- clean TiN(100) surface, N atom (in C9H17HfN2; bonded to 2 C and Hf, and to Ti of the surface; one of 2 alike) of the adsorbed product of the step HfCp(NMe2)3 → Hf(C5H5)(NMe2)2* + NMe2*, adsorbate coverage of 0.86 per nm²: r2SCAN ΔSCF on r2SCAN+rVV10 geometries (remark: not checked against measurements; the program warned about the relaxation's electronic state; the product may have lower forms) initial-state part of the N 1s shift (relative to N bonded to 2 C and Hf in gaseous HfCp(NMe2)3, after adding the adsorbate-free surface's work function) 0.93 eV
- β-Si3N4(0001) with 6.0 F and 6.0 NH per nm², surface N atom (bonded to 2 Si, and to F of the adsorbate; 2.8 Å below the adsorbate-free surface's top heavy atom) beside reacted F2 (split into F (on N) and F (on Si)), coverage 0.67 per nm²: r2SCAN ΔSCF on r2SCAN+rVV10 geometries (remark: its lab check passed, but had no case like this; other products may be lower) ΔBE_initial(N 1s) vs. substrate peak 2.24 eV